| Crystal | Case | Method | Remark | Result |
|---|---|---|---|---|
| gaseous Mo(MeCp)2 | name: bis(methylcyclopentadienyl)molybdenum | B2GP-PLYP-D3(BJ)//ωB97X-D3(BJ) | this method's mean absolute error is over its lab check's limit | adiabatic ionisation potential (AIP) 5.76 eV |
| gaseous ClCO | name: chloroformyl radical | ωB97M-V//ωB97X-D3(BJ) | - | adiabatic ionisation potential (AIP) 8.30 eV |
| gaseous AlI2 | name: aluminium diiodide | CCSD(T)//ωB97X-D3(BJ) | - | adiabatic ionisation potential (AIP) 7.15 eV |
| gaseous Co(CO)4 | name: tetracarbonylcobalt | r2SCAN-D4//ωB97X-D3(BJ) | a ground state's spin is unsure | adiabatic ionisation potential (AIP) 8.10 eV |
| gaseous BiH | name: bismuth monohydride | B2GP-PLYP-D3(BJ)//ωB97X-D3(BJ) | - | adiabatic ionisation potential (AIP) 8.02 eV |
| gaseous NHBr2 | name: dibromoamine | ωB97M-V//ωB97X-D3(BJ) | not checked against measurements | adiabatic ionisation potential (AIP) 9.13 eV; vertical electron affinity EA_v 0.53 eV; adiabatic electron affinity (anion is a weakly bound complex of fragments) 2.26 eV; vertical electron detachment energy of the weakly bound anionic fragment complex 3.91 eV |
| gaseous Mo(CNMe) | name: (methyl isocyanide)molybdenum | r2SCAN-D4//ωB97X-D3(BJ) | not checked against measurements; a ground state's spin is unsure | adiabatic ionisation potential (AIP) 5.63 eV; vertical electron affinity EA_v 0.58 eV; AEA 0.64 eV |
| gaseous OBr2 | name: oxygen dibromide | ωB97M-V//ωB97X-D3(BJ) | - | adiabatic ionisation potential (AIP) 10.11 eV |
| gaseous SiMe(nBu) | name: butyl(methyl)silicon | ωB97M-V//ωB97X-D3(BJ) | not checked against measurements | adiabatic ionisation potential (AIP) 7.17 eV |
| gaseous CoOBr | name: bromooxocobalt | ωB97M-V//ωB97X-D3(BJ) | not checked against measurements; unsure, as CCSD(T) disagrees | IE_ad (rearranged cation structure) 9.96 eV |
| gaseous AlH(hmds) | name: (bis(trimethylsilyl)amido)hydridoaluminium | ωB97M-V//ωB97X-D3(BJ) | not checked against measurements | IE_ad (rearranged cation structure) 5.48 eV |
| gaseous CoCl2(SMe2) | name: dichloro(dimethyl sulfide)cobalt | PBE0-D3(BJ)//ωB97X-D3(BJ) | not checked against measurements; a ground state's spin is unsure | adiabatic ionisation potential (AIP) 8.75 eV |
| gaseous MoCl5(NH2) | name: amidopentachloromolybdenum | B2GP-PLYP-D3(BJ)//ωB97X-D3(BJ) | not checked against measurements; spin-contaminated | IE_ad (rearranged cation structure) 9.27 eV; AEA 3.95 eV; anion VDE 4.01 eV |
| gaseous Fe(chd)(CO)2 | name: dicarbonyl(1,3-cyclohexadiene)iron | PBE0-D3(BJ)//ωB97X-D3(BJ) | not checked against measurements; a ground state's spin is unsure | adiabatic ionisation potential (AIP) 6.19 eV; vertical electron affinity EA_v 1.24 eV |
| gaseous pyrimidine | - | B2GP-PLYP-D3(BJ)//ωB97X-D3(BJ) | not checked against measurements | IE_ad (rearranged cation structure) 9.32 eV |
| gaseous NbCl5(PH3) | name: pentachloro(phosphine)niobium | PBE0-D3(BJ)//ωB97X-D3(BJ) | not checked against measurements; DFT may falsely share the charge between the ion's pieces | adiabatic IP (cation fragments into a weakly bound complex) 9.15 eV |
| gaseous SeCl(OiPr) | name: chloro(isopropoxo)selenium | PBE0-D3(BJ)//ωB97X-D3(BJ) | not checked against measurements; the ion is at best metastable | adiabatic ionisation potential (AIP) 8.31 eV |
| gaseous SbOF2 | name: difluorooxoantimony | PBE0-D3(BJ)//ωB97X-D3(BJ) | not checked against measurements; a ground state's spin is unsure | adiabatic ionisation potential (AIP) 11.11 eV |
| gaseous GeOCl2 | name: dichlorooxogermanium | r2SCAN-D4//ωB97X-D3(BJ) | not checked against measurements | adiabatic ionisation potential (AIP) 10.30 eV; vertical electron affinity EA_v 1.09 eV; AEA 2.66 eV; anion VDE 3.73 eV |
| gaseous C2F5CN | name: pentafluoropropionitrile | ωB97M-V//ωB97X-D3(BJ) | not checked against measurements; DFT may falsely share the charge between the ion's pieces | adiabatic ionization energy (the cation is much stretched) 12.26 eV |
| gaseous AsH2Et | name: ethylarsine | r2SCAN-D4//ωB97X-D3(BJ) | - | adiabatic ionisation potential (AIP) 8.72 eV |
| gaseous La(NH2) | name: amidolanthanum | PBE0-D3(BJ)//ωB97X-D3(BJ) | not checked against measurements | adiabatic ionisation potential (AIP) 5.22 eV; vertical electron affinity EA_v 0.48 eV; AEA 0.51 eV; anion VDE 0.58 eV |
| gaseous NFCl2 | name: dichlorofluoroamine | PBE0-D3(BJ)//ωB97X-D3(BJ) | not checked against measurements | adiabatic ionisation potential (AIP) 10.07 eV; vertical electron affinity EA_v 0.58 eV; adiabatic electron affinity (anion is a weakly bound complex of fragments) 2.38 eV |
| gaseous AlMe2(C2H4) | name: (ethylene)dimethylaluminium | ωB97M-V//ωB97X-D3(BJ) | not checked against measurements | adiabatic ionisation potential (AIP) 6.19 eV |